Computed values

With r2SCAN, we obtain for a neutral vacant Te site (Va_Te) (5-fold site) in monoclinic Nb₂Te₃ (No. 11) (supercell of 30 atoms, under tellurium-rich conditions) an E_f of 2.85 eV. With HSE06, we obtain for a neutral Al-on-Ag antisite defect (Al_Ag) in orthorhombic AgAlSnSe₄ (No. 74) (supercell size: 28 atoms, reference: pure elements) (remark: doubtful: it includes the strain energy of another functional's geometry) an E_f of -0.59 eV. With PBEsol, we obtain for a neutral vacant Al site (Va_Al) in tetragonal Pd₅Au₂Al (No. 139) (supercell size: 32 atoms, reference: pure elements) an E_f of 4.34 eV. With MACE-MPA-0 (machine-learned potential), we obtain for a neutral vacant P site (Va_P) (next to 3 Ga and 1 In) in monoclinic InGa₂P₃ (No. 3) (supercell size: 24 atoms, reference: pure elements) an E_f of 2.24 eV. Calculations on a neutral vacant Cu site (Va_Cu) (site 1 of 2) in tetragonal PtCu₆Zn (No. 123) (supercell size: 32 atoms, reference: pure elements) with HSE06 (remark: doubtful: it includes the strain energy of another functional's geometry) yield an E_f of 1.00 eV. Calculations on a neutral vacant Na site (Va_Na) in rhombohedral NaGeCl₃ (No. 161) (supercell size: 30 atoms, reference: pure elements) with SevenNet-l3i5 (machine-learned potential) yield an E_f of 3.01 eV. Calculations on a neutral vacant Cs site (Va_Cs) (11-fold site) in tetragonal Cs₃CdBr₅ (No. 140) (supercell size: 36 atoms, reference: pure elements) with GAM yield an E_f of 4.18 eV. Calculations on a neutral vacant Ba site (Va_Ba) in hexagonal BaNi₃Zn₂ (No. 191) (supercell size: 36 atoms, reference: pure elements) with HSE06 (remark: doubtful: it includes the strain energy of another functional's geometry) yield an E_f of 0.85 eV. Calculations on a neutral Ag-on-Co antisite defect (Ag_Co) in tetragonal CoAgCu₃ (No. 107) (supercell size: 25 atoms, reference: pure elements) with MACE-MPA-0 (machine-learned potential) yield an E_f of 0.01 eV. Calculations on a neutral Pd vacancy (next to 12 Pd) in RhPd4 (R-3m) (35-atom cell, Pd-rich) with SevenNet-0 (machine-learned potential) yield an E_f of 0.87 eV. With HSE06, we obtain for a neutral vacant vanadium site (Va_V) in tetragonal VGe₂ (vanadium digermanide) (No. 139) (supercell of 27 atoms, under vanadium-rich conditions) (remark: doubtful: it includes the strain energy of another functional's geometry) an E_f of 3.18 eV. Calculations on a neutral Sn vacancy (next to 4 S and 2 Se) in HfSn3S7Se (Cm) (24-atom cell, from the pure elements) with BEEF-vdW (remark: doubtful: it includes the strain energy of another functional's geometry) yield an E_f of 2.84 eV. With optPBE-vdW, we obtain for neutral H in an interstitial position (Hᵢ) in monoclinic Sn₂Ge₂SSe₇ (No. 6) (supercell size: 24 atoms, reference: pure elements) (remark: doubtful: it includes the strain energy of another functional's geometry) an E_f of 0.11 eV. Calculations on a neutral vacant Se site (Va_Se) (site 2 of 3) in trigonal Cd₅ZnSe₃Te₃ (No. 156) (supercell size: 36 atoms, reference: pure elements) with PBEsol yield an E_f of 3.07 eV. With LDA, we obtain for a neutral vacant S site (Va_S) (site 1 of 7) in triclinic ZrSn₃S₇Se (No. 1) (supercell size: 24 atoms, reference: pure elements) (remark: doubtful: it includes the strain energy of another functional's geometry) an E_f of 1.47 eV. Calculations on a neutral Pd-on-Cu antisite defect (Pd_Cu) (site 2 of 2) in orthorhombic Cu₂PdSn (No. 31) (supercell size: 32 atoms, reference: pure elements) with r2SCAN yield an E_f of -0.67 eV. Calculations on a neutral Mo vacancy (site 3 of 4) in Mo4SSe5Te2 (P3m1) (36-atom cell, from the pure elements) with r²SCAN+D3(BJ) yield an E_f of 5.65 eV. With r2SCAN, we obtain for a neutral vacant P site (Va_P) (next to 4 Ga) in orthorhombic Ga₃AlP₂As₂ (No. 38) (supercell size: 32 atoms, reference: pure elements) an E_f of 3.87 eV. With PBEsol, we obtain for a neutral U vacancy in U4Re7Si6 (Im-3m) (34-atom cell, from the pure elements) an E_f of 3.91 eV. Calculations on a neutral vacant Ag site (Va_Ag) in cubic BaAgAlH₆ (No. 216) (supercell size: 36 atoms, reference: pure elements) with MACE-MPA-0 (machine-learned potential) yield an E_f of -0.89 eV. With r2SCAN, we obtain for a neutral Co-on-Mo antisite in MoCo2Al (Fm-3m) (32-atom cell, from the pure elements) (remark: doubtful: it includes the strain energy of another functional's geometry) an E_f of -0.13 eV. Calculations on a neutral vacant Ga site (Va_Ga) in tetragonal Y₂Co₂Ga (No. 127) (supercell size: 30 atoms, reference: pure elements) with r2SCAN yield an E_f of 2.31 eV. Calculations on a neutral Pd interstitial in YPd2Sn (P63/mmc) (32-atom cell, from the pure elements) with MACE-MPA-0 (machine-learned potential) yield an E_f of -0.59 eV. With HSE06, we obtain for a neutral Al-on-Hf antisite in YHfNi2Al4 (Amm2) (32-atom cell, from the pure elements) (remark: doubtful: it includes the strain energy of another functional's geometry) an E_f of 1.22 eV.